DFT results

(Er, Ta) co-doped rutile TiO2 with 1 Er and 1 Ta on Ti sites in 8 formula units, Cm symmetry, lowest in energy of the configurations tested, zero-stress cell, axes as in ideal rutile (a ≤ b), single domain at constant strain and 0 K by DFT-PBEsol (remark: the same calculation in r2SCAN+rVV10 missed its lab check; a very soft mode makes the permittivity uncertain along one axis; the cell is polar, so this may be a frozen ferroelectric's response; undoped rutile TiO2 comes out much too soft) → Tr(ε_static)/3 285, εa(0) 373, static relative permittivity along the b axis 373, static k value in the c direction 108